First-principles data

Nb3Ti5Si8 (space group Cmmm), neutral vacancy on the niobium sublattice (V_Nb) (next to 2 Nb, 8 Si and 2 Ti), 32-atom host supercell
functional: r²SCAN
density of states N(E) averaged over approximately EF ± 0.4 eV: 0.594 states/eV per atom

Pt2SSe2Te (space group P3m1), Cl substituting for Te, 11.1% Cl
functional: r2SCAN+D3(BJ)
remark: doubtful
density of states N(E) averaged over approximately EF ± 0.4 eV: 0.240 states/eV per atom

VNbSe2S2 (space group P3m1), selenium-site bromine (Br_Se) (next to 3 Nb), 1 in every 8 substituted
functional: rev-vdW-DF2
density of states N(E) averaged over approximately EF ± 0.4 eV: 0.647 states/eV per atom
DOS spin polarization near EF: 14.67 %
maximum atom-resolved spin moment: 0.788 Bohr magnetons

InBNSb (space group R3m), nitrogen-site carbon (C_N), 1 in every 7 substituted
functional: GGA-PBEsol
density of states N(E) averaged over approximately EF ± 0.4 eV: 0.121 states/eV per atom

Ga3Al3N3As2P (space group P31m)
functional: r2SCAN+D4
density of states N(E) averaged over approximately EF ± 0.4 eV: 0.092 states/eV per atom

TiGeSi (space group Fdd2), titanium-site zirconium (Zr_Ti), with 8.33% zirconium
functional: GGA-PBEsol
density of states N(E) averaged over approximately EF ± 0.4 eV: 0.357 states/eV per atom

rammelsbergite (NiAs2) (space group Pnnm), nickel-site aluminum (Al_Ni), with 25% aluminum
functional: LDA
density of states N(E) averaged over approximately EF ± 0.4 eV: 0.364 states/eV per atom

Sr2TiReO6 (space group Fm-3m), La substituting for Sr, 1 in 8
functional: GGA-PBEsol
density of states N(E) averaged over approximately EF ± 0.4 eV: 0.371 states/eV per atom
DOS spin polarization near EF: 8.80 %
total spin moment per cell: 5.325 Bohr magnetons
maximum atom-resolved spin moment: 1.011 Bohr magnetons

Hf6ZrTiN8 (space group Cm)
functional: vdW-DF-cx
density of states N(E) averaged over approximately EF ± 0.4 eV: 0.278 states/eV per atom

HfZr2TaS8 (space group P2)
functional: r2SCAN+D3(BJ)
remark: doubtful
density of states N(E) averaged over approximately EF ± 0.4 eV: 0.279 states/eV per atom

Ba3LaAs2 (space group C2/m), arsenic-site lead (Pb_As), 1 in every 10 substituted
functional: GGA-PBE
density of states N(E) averaged over approximately EF ± 0.4 eV: 0.721 states/eV per atom

AlBSb2 (space group R3m), neutral aluminum antisite on the boron site (Al_B), 28-atom host supercell
functional: GGA-PBEsol
density of states N(E) averaged over approximately EF ± 0.4 eV: 0.094 states/eV per atom

rock-salt YSb (space group Fm-3m)
functional: LAK
density of states N(E) averaged over approximately EF ± 0.4 eV: 0.119 states/eV per atom

BaFe2Al9 (space group P6/mmm), iron-site copper (Cu_Fe), with 25% copper
functional: MS2
density of states N(E) averaged over approximately EF ± 0.4 eV: 0.284 states/eV per atom

Si2CGe (space group P6_3mc)
functional: GGA-PBEsol
density of states N(E) averaged over approximately EF ± 0.4 eV: 0.212 states/eV per atom

TiCrN2 (space group P4/mmm), neutral N interstitial, 32-atom cell
functional: rSCAN
density of states N(E) averaged over approximately EF ± 0.4 eV: 0.377 states/eV per atom
DOS spin polarization near EF: 0.64 %
total spin moment per cell: 16.24 Bohr magnetons
maximum atom-resolved spin moment: 2.624 Bohr magnetons